First-principles data

orthorhombic Ga1 In1 P1 Sb1 [Pmm2, No. 25], (1 0 0) surface plane, d_slab = 14.7 Å / r²SCAN+rVV10 / calculated minimum direct band gap: 0.524 eV